r2SCAN+rVV10 with HSE06 band edges run on P4/mmm MnIr(101) on Pnma YAlO3(110), fit 3 (remark: this method failed a lab check: a barrier's change between two metals on one substrate) finished: n-type Schottky barrier height = 3.14 eV, p-type Schottky barrier height = 4.22 eV
r2SCAN+rVV10 run on cubic KBr(100) on top of tetragonal MnF2(110) finished: interfacial work of separation = 0.437 J/m², shortest nearest-neighbour distance across the interface = 2.77 Å, interface dipole barrier = -0.967 eV
r2SCAN+rVV10 run on cubic BaS(100) on top of hexagonal GaN(10-10) finished: interfacial work of separation = 0.740 J/m², shortest nearest-neighbour distance across the interface = 2.42 Å, interface dipole barrier = -1.66 eV
r2SCAN run on C10Pa4Y3 (#139) finished: mass density = 8.33 g/cm3, formation energy with respect to competing phases = 40 meV atom⁻¹, energy of cohesion = 7.16 eV/atom, electronic density of states at the Fermi level N(E_F) = 0.29 per eV per atom
r2SCAN+rVV10 run on Fm-3m CaO(100) on R-3m GaGeTe(0001) finished: interfacial work of separation = 0.333 J/m², shortest nearest-neighbour distance across the interface = 3.40 Å, interface dipole barrier = -0.136 eV
r2SCAN with HSE06 band edges run on ZrGe2 on ZnS(001) (remark: this method failed a lab check: a barrier's change between two contacts on one III–V crystal; this method failed a lab check: a barrier's change between two nitrides or other such compounds on Si or Ge) finished: n-type Schottky barrier height = 1.19 eV, p-type Schottky barrier height = 2.17 eV
r2SCAN run on InAs(110)/RhGe interface finished: interface energy per unit area = 0.661 J/m²
r2SCAN run on amorphous HfO2 covered by AuCu (remark: a learned potential made the glass; this method failed a lab check: effective work function on HfO₂) finished: effective work function of the metal on the dielectric = 4.38 eV
r2SCAN+rVV10 run on monolayer phosphorene on HfN(100) finished: unrelaxed work of separation W_sep = 1.75 J/m², interfacial spacing = 2.84 Å, WF of the contact = 2.28 eV, vacuum-level shift ΔE_vac upon sheet adsorption = 1.99 eV
r2SCAN+rVV10 run on LaOBr (lanthanum oxybromide) (#129) finished: B_0 = 59 GPa
r2SCAN run on AgIn on amorphous Al2O3 (remark: a learned potential made the glass; this method failed a lab check: effective work function on HfO₂) finished: effective work function of the metal on the dielectric = 3.92 eV
r2SCAN+rVV10 with HSE06 band edges run on cubic BaZrO3(110)/cubic PbS(110) heterojunction, coincidence cell 2 finished: barrier height for holes going from BaZrO3 to PbS = -2.21 eV, barrier height for electrons going from PbS to BaZrO3 = 2.03 eV
r2SCAN+rVV10 with HSE06 band edges run on cubic KZnF3(100) with a TiSi2(010) [Cmcm] overlayer (remark: this method failed a lab check: a barrier's change between two metals on one substrate) finished: n-type Schottky barrier height = 1.70 eV, p-type Schottky barrier height = 4.68 eV
r2SCAN+rVV10 run on PtTe2 monolayer/NiTe2 interface finished: unrelaxed work of separation W_sep = 0.394 J/m², interfacial spacing = 3.08 Å, WF of the contact = 4.66 eV, vacuum-level shift ΔE_vac upon sheet adsorption = -0.166 eV
r2SCAN+rVV10 with HSE06 band edges run on Fm-3m Au(100) on Fm-3m MgO(100) (remark: this method failed a lab check: a barrier's change between two metals on one substrate) finished: n-type Schottky barrier height = 3.65 eV, p-type Schottky barrier height = 3.04 eV
r2SCAN run on CoNi (#57) finished: enthalpy of formation = 0.00 eV/atom
r2SCAN+rVV10 with HSE06 band edges run on cubic GaSb(110)/orthorhombic CsS(101) heterojunction finished: barrier height for holes going from GaSb to CsS = 1.05 eV, barrier height for electrons going from CsS to GaSb = -1.04 eV
r2SCAN+rVV10 with HSE06 band edges run on Imma Zn2SnO4(001) [spinel (100)] on C2/m Ga2O3(100) finished: barrier height for holes going from Zn2SnO4 to Ga2O3 = 1.05 eV, barrier height for electrons going from Ga2O3 to Zn2SnO4 = -0.298 eV
r2SCAN+rVV10 run on two-layer Nb2PdS6 slab (remark: this method failed a lab check: work of separation) finished: work of adhesion = 0.347 J/m²
G0W0@r2SCAN (with r2SCAN's spin-orbit coupling added) run on Be2F8Hf (#118) finished: calculated lowest direct energy gap at the G0W0 level including spin–orbit interaction = 12.21 eV, smallest vertical gap minus band gap by single-shot GW including spin-orbit effects = 0.06 eV
r2SCAN+rVV10 with HSE06 band edges run on hexagonal Na3P(0001)/hexagonal BN(0001) heterojunction finished: barrier height for holes going from Na3P to BN = 3.81 eV, barrier height for electrons going from BN to Na3P = -0.545 eV
r2SCAN+rVV10 with HSE06 band edges run on Fm-3m K2O(110) on F-43m BeSe(110) finished: barrier height for holes going from K2O to BeSe = 0.695 eV, barrier height for electrons going from BeSe to K2O = 0.574 eV
r2SCAN+rVV10 run on trigonal TiSe2(0001) on top of zinc-blende ZnTe(100), coincidence cell 2 finished: shortest nearest-neighbour distance across the interface = 2.55 Å, interface dipole barrier = 0.246 eV
r2SCAN+rVV10 with HSE06 band edges run on Fm-3m MgO(100) on I4/mmm Sr4P2O(101), fit 2 finished: barrier height for holes going from MgO to Sr4P2O = -2.82 eV, barrier height for electrons going from Sr4P2O to MgO = 1.96 eV
HSE06 with r2SCAN's spin-orbit shift run on 1L-SiH/1L-In2Se3-oct (remark: unreliable, as it has next to no gap) finished: calculated band gap of In2Se3-oct = 1.50 eV, calculated band gap of SiH = 2.91 eV
r2SCAN+rVV10 run on delafossite PtCoO2(01-12) on top of rhombohedral CuAlO2(01-12) finished: shortest nearest-neighbour distance across the interface = 1.88 Å, interface dipole barrier = 0.705 eV
r2SCAN+rVV10 with HSE06 band edges run on Fm-3m LiCl(100) on P-4m2 HgCdTe2(100) [zincblende (110)] finished: barrier height for holes going from LiCl to HgCdTe2 = -2.58 eV, barrier height for electrons going from HgCdTe2 to LiCl = 4.88 eV
r2SCAN+rVV10 run on hexagonal CdS(11-20) on top of trigonal GeO2(10-11) finished: shortest nearest-neighbour distance across the interface = 1.72 Å
HSE06 with spin–orbit coupling run on InAs/AlSb on In0.75Al0.25As(001) finished: barrier height for electrons going from InAs to AlSb = 1.21 eV, barrier height for holes going from InAs to AlSb = -0.276 eV, calculated band gap of InAs = 0.316 eV, calculated band gap of AlSb = 1.24 eV [experiment: the interface of AlSb with InAs: conduction band offset = 1.35 eV (AlSb's edge is the higher, 300 K); the interface of InAs with AlSb: valence band offset = 0.11 eV (AlSb's edge is the higher, 300 K)]
HSE06 with spin–orbit coupling run on interface of ZnO with MgxZn1−xO (x = 0.3125) on ZnO(0001) (remark: this method failed a lab check: barrier for holes) finished: barrier height for holes going from ZnO to Mg0.3125Zn0.6875O = 0.281 eV
r2SCAN+rVV10 run on Pnma PdGe(101) on Fddd TiSi2(010) finished: interfacial work of separation = 2.58 J/m², shortest nearest-neighbour distance across the interface = 2.34 Å, contact potential difference Φ(PdGe) − Φ(TiSi2) = 0.544 eV
r2SCAN+rVV10 run on α-Ti3AlC2(0001) on top of zinc-blende AlSb(100) (remark: this method failed a lab check: work of separation) finished: interfacial work of separation = 2.90 J/m²